1. α-cristobalite SiO₂(101) slab with single (Q3) silanols at a coverage of 4.9 nm⁻², C atom (bonded to 3 H and C; one of 3 alike) of intact adsorbed AlEt3, adsorbate coverage of 0.61 per nm²: r²SCAN ΔSCF on r²SCAN+rVV10 geometries (remark: its lab check passed, but had no case like this) BE(C 1s) relative to E_vac of the surface prior to adsorption (single-line experimental calibration) 289.44 eV
2. gaseous diisopropyltellurium (Te(iPr)2), C atom (bonded to 3 H and C; one of 4 alike), isolated-molecule calculation: r²SCAN ΔSCF on r²SCAN+rVV10 geometries (remark: its lab check passed, but lacked some of these elements) C 1s photoelectron peak position on a vacuum-referenced binding-energy scale calibrated with one experimental line 290.46 eV, C 1s BE shift from C with 4 bonded H neighbors in CH₄ vapor -0.38 eV, initial-state contribution to the C 1s core-level shift relative to C bonded to 4 H in gas-phase CH₄ 0.48 eV, C 1s core-level shift minus its initial-state part, relative to C bonded to 4 H in gas-phase CH₄ -0.86 eV
3. Ir(111), with a quarter layer of O in fcc hollows (2×2), C atom (in CO; bonded to O, and to O of the surface) of reacted dicobalt hexacarbonyl tert-butylacetylene (split into C10H10Co2O4 (on Ir), CO (on Ir and O) and CO2 (with O from the slab, with no bond to the surface)), coverage 0.98 per nm²: PBEsol ΔSCF on r²SCAN+rVV10 geometries (remark: its lab check passed, but had no case like this; other products may be lower) carbon 1s electron binding energy below the Fermi level after calibration against a single experimental peak 288.74 eV
4. (2×2)-O_hcp/Ru(0001) at θ_O = 0.25, C atom (bonded to 2 F and C, and to O of the surface) of intact adsorbed hexafluorobutadiene, adsorbate coverage of 0.99 per nm²: RPBE ΔSCF on r²SCAN+rVV10 geometries (remark: its lab check passed, but had no case like this; at best metastable, as a reacted form is lower; a bond of the surface opens) carbon 1s electron binding energy below the Fermi level after calibration against a single experimental peak 289.74 eV
5. pristine monoclinic HfO₂(1̄11), C atom (bonded to H and 2 O, and to O of the surface) of intact adsorbed HCOOH, adsorbate coverage of 0.76 per nm²: r²SCAN ΔSCF on r²SCAN+rVV10 geometries (remark: its lab check passed, but had no case like this; at best metastable, as a reacted form is lower) BE(C 1s) relative to E_vac of the surface prior to adsorption (single-line experimental calibration) 294.35 eV
6. bare Pnma-NiSi(010) (shortest cell edge along b), C atom (in CH3; bonded to 3 H, and to Si of the surface; 1.5 Å above the adsorbate-free surface's top heavy atom) of reacted GaMe3 (split into CH3Ga (on Ni and Si) and 2 × CH3 (on Si)), adsorbate coverage of 0.89 per nm²: r²SCAN ΔSCF on r²SCAN+rVV10 geometries (remark: its lab check passed, but had no case like this; the thin slab distorts; the surface is metastable, as it has a lower form; other products may be lower) carbon 1s electron binding energy below the Fermi level after calibration against a single experimental peak 283.71 eV
7. bare AlN (101̄0) substrate, C atom (in C4H12NSi; bonded to 3 H and Si; one of 2 alike) of reacted SiMe3(NMe2) (split into C4H12NSi (on Al and N) and CH3 (on Al)), adsorbate coverage of 1.08 per nm²: PBEsol ΔSCF on r²SCAN+rVV10 geometries (remark: its lab check passed, but had no case like this; other products may be lower) BE(C 1s) relative to E_vac of the surface prior to adsorption (single-line experimental calibration) 289.21 eV
8. bare Mo(110) surface, C atom (in C12H11Mo; bonded to H and 2 C, and to 2 Mo of the surface) of reacted Mo(C6H6)2 (split into C12H11Mo (on Mo) and H (on Mo)), adsorbate coverage of 0.89 per nm²: RPBE ΔSCF on r²SCAN+rVV10 geometries (remark: its lab check passed, but had no case like this; other products may be lower) carbon 1s electron binding energy below the Fermi level after calibration against a single experimental peak 284.46 eV